Compound; Space group; Method; Result
tetragonal MgPd2Al; P4/mmm; DFT-r2SCAN; "mean atoms-in-molecules (AIM) basin volume for Mg 5.2 Å^3; mean atoms-in-molecules (AIM) basin volume for Pd 23.0 Å^3; mean atoms-in-molecules (AIM) basin volume for Al 8.1 Å^3"
tetragonal SrGa5; I4/mmm; DFT-r2SCAN; "mean atoms-in-molecules (AIM) basin volume for Sr 19.1 Å^3; mean atoms-in-molecules (AIM) basin volume for Ga 21.4 Å^3"
rhombohedral Fe-I boracite (Fe3B7O13I); -; r2SCAN+U; "mean atoms-in-molecules (AIM) basin volume for Fe 11.0 Å^3; mean atoms-in-molecules (AIM) basin volume for B 1.2 Å^3; mean atoms-in-molecules (AIM) basin volume for O 11.8 Å^3; mean atoms-in-molecules (AIM) basin volume for I 35.5 Å^3"
cubic Hf3SiO8; P-43m; DFT-r2SCAN; "mean atoms-in-molecules (AIM) basin volume for Hf 9.7 Å^3; mean atoms-in-molecules (AIM) basin volume for Si 2.8 Å^3; mean atoms-in-molecules (AIM) basin volume for O 11.6 Å^3"
Tl3Nd2PmSe6; C2/m; r2SCAN+rVV10; "mean atoms-in-molecules (AIM) basin volume for Tl 31.1 Å^3; mean atoms-in-molecules (AIM) basin volume for Nd 20.1 Å^3; mean atoms-in-molecules (AIM) basin volume for Pm 19.4 Å^3; mean atoms-in-molecules (AIM) basin volume for Se 35.0 Å^3"
orthorhombic Ho2Pt; Pnma; DFT-r2SCAN; "mean atoms-in-molecules (AIM) basin volume for Ho 18.4 Å^3; mean atoms-in-molecules (AIM) basin volume for Pt 36.0 Å^3"
Ti3TaC2; R-3m; DFT-r2SCAN; "mean atoms-in-molecules (AIM) basin volume for Ti 11.6 Å^3; mean atoms-in-molecules (AIM) basin volume for Ta 19.5 Å^3; mean atoms-in-molecules (AIM) basin volume for C 13.0 Å^3"
monoclinic Zr4CoBi; P21/m; DFT-r2SCAN; "mean atoms-in-molecules (AIM) basin volume for Zr 18.8 Å^3; mean atoms-in-molecules (AIM) basin volume for Co 21.9 Å^3; mean atoms-in-molecules (AIM) basin volume for Bi 35.9 Å^3"
tetragonal SrPbMn2Cl8; I-4m2; r2SCAN+U+rVV10; "mean atoms-in-molecules (AIM) basin volume for Sr 18.4 Å^3; mean atoms-in-molecules (AIM) basin volume for Pb 23.0 Å^3; mean atoms-in-molecules (AIM) basin volume for Mn 14.5 Å^3; mean atoms-in-molecules (AIM) basin volume for Cl 34.6 Å^3"
tetragonal LaCuAsF; P4/nmm; DFT-r2SCAN; "mean atoms-in-molecules (AIM) basin volume for La 19.7 Å^3; mean atoms-in-molecules (AIM) basin volume for Cu 13.3 Å^3; mean atoms-in-molecules (AIM) basin volume for As 24.1 Å^3; mean atoms-in-molecules (AIM) basin volume for F 12.7 Å^3"
orthorhombic Ti5Pt6Al; Cmmm; DFT-r2SCAN; "mean atoms-in-molecules (AIM) basin volume for Ti 9.7 Å^3; mean atoms-in-molecules (AIM) basin volume for Pt 21.2 Å^3; mean atoms-in-molecules (AIM) basin volume for Al 7.0 Å^3"
orthorhombic TlMnRhSe3; Cmcm; DFT-r2SCAN; "mean atoms-in-molecules (AIM) basin volume for Tl 29.4 Å^3; mean atoms-in-molecules (AIM) basin volume for Mn 12.1 Å^3; mean atoms-in-molecules (AIM) basin volume for Rh 16.2 Å^3; mean atoms-in-molecules (AIM) basin volume for Se 26.5 Å^3"
tetragonal Au2NiAl; P4mm; DFT-r2SCAN; "mean atoms-in-molecules (AIM) basin volume for Au 19.4 Å^3; mean atoms-in-molecules (AIM) basin volume for Ni 14.5 Å^3; mean atoms-in-molecules (AIM) basin volume for Al 5.7 Å^3"
K2NiF4-type SrLaCoO4; I4mm; r2SCAN+U; "mean atoms-in-molecules (AIM) basin volume for Sr 15.5 Å^3; mean atoms-in-molecules (AIM) basin volume for La 17.7 Å^3; mean atoms-in-molecules (AIM) basin volume for Co 7.1 Å^3; mean atoms-in-molecules (AIM) basin volume for O 12.2 Å^3"
rhombohedral La2Ni15Ag2; R-3m; DFT-r2SCAN; "mean atoms-in-molecules (AIM) basin volume for La 19.0 Å^3; mean atoms-in-molecules (AIM) basin volume for Ni 12.4 Å^3; mean atoms-in-molecules (AIM) basin volume for Ag 14.9 Å^3"
orthorhombic Ag8Ga2Sn; Imm2; DFT-r2SCAN; "mean atoms-in-molecules (AIM) basin volume for Ag 18.2 Å^3; mean atoms-in-molecules (AIM) basin volume for Ga 16.1 Å^3; mean atoms-in-molecules (AIM) basin volume for Sn 21.2 Å^3"
orthorhombic CdP6N12H4; Cmce; DFT-r2SCAN; "mean atoms-in-molecules (AIM) basin volume for Cd 14.6 Å^3; mean atoms-in-molecules (AIM) basin volume for P 3.4 Å^3; mean atoms-in-molecules (AIM) basin volume for N 15.3 Å^3; mean atoms-in-molecules (AIM) basin volume for H 2.9 Å^3"
SrPb2CrCl8; P2/m; r2SCAN+U+rVV10; "mean atoms-in-molecules (AIM) basin volume for Sr 19.6 Å^3; mean atoms-in-molecules (AIM) basin volume for Pb 24.1 Å^3; mean atoms-in-molecules (AIM) basin volume for Cr 11.8 Å^3; mean atoms-in-molecules (AIM) basin volume for Cl 33.2 Å^3"
Na3Ca2MoO6; C2/m; r2SCAN+U; "mean atoms-in-molecules (AIM) basin volume for Na 8.3 Å^3; mean atoms-in-molecules (AIM) basin volume for Ca 11.4 Å^3; mean atoms-in-molecules (AIM) basin volume for Mo 9.6 Å^3; mean atoms-in-molecules (AIM) basin volume for O 15.7 Å^3"
monoclinic Ba2Ca3Si4; C2/m; DFT-r2SCAN; "mean atoms-in-molecules (AIM) basin volume for Ba 31.1 Å^3; mean atoms-in-molecules (AIM) basin volume for Ca 16.6 Å^3; mean atoms-in-molecules (AIM) basin volume for Si 38.6 Å^3"
hexagonal La7Pd5In6Ge3; P-6; DFT-r2SCAN; "mean atoms-in-molecules (AIM) basin volume for La 23.5 Å^3; mean atoms-in-molecules (AIM) basin volume for Pd 23.8 Å^3; mean atoms-in-molecules (AIM) basin volume for In 26.8 Å^3; mean atoms-in-molecules (AIM) basin volume for Ge 24.7 Å^3"
orthorhombic ZrVB2; Amm2; DFT-r2SCAN; "mean atoms-in-molecules (AIM) basin volume for Zr 13.0 Å^3; mean atoms-in-molecules (AIM) basin volume for V 11.2 Å^3; mean atoms-in-molecules (AIM) basin volume for B 10.7 Å^3"
rhombohedral BaHf(BO3)2; R-3c; DFT-r2SCAN; "mean atoms-in-molecules (AIM) basin volume for Ba 24.5 Å^3; mean atoms-in-molecules (AIM) basin volume for Hf 9.8 Å^3; mean atoms-in-molecules (AIM) basin volume for B 1.6 Å^3; mean atoms-in-molecules (AIM) basin volume for O 15.4 Å^3"
monoclinic C10H14AgNO6S; P21; r2SCAN+rVV10; "mean atoms-in-molecules (AIM) basin volume for Ag 22.4 Å^3; mean atoms-in-molecules (AIM) basin volume for C 9.9 Å^3; mean atoms-in-molecules (AIM) basin volume for O 17.9 Å^3; mean atoms-in-molecules (AIM) basin volume for N 14.1 Å^3; mean atoms-in-molecules (AIM) basin volume for H 3.8 Å^3; mean atoms-in-molecules (AIM) basin volume for S 5.0 Å^3"